Calculated properties

Si2Cl6 on clean Ru(0001), molecular adsorption, coverage 0.99 nm⁻²
functional: r2SCAN+rVV10
remark: at best metastable, as a reacted form is lower in r2SCAN+rVV10
shortest bond from adsorbate Cl to surface Ru: 2.61 Å
largest change in Si-Si bond length on adsorption: 0.044 Å
largest change in Si-Cl bond length on adsorption: 0.037 Å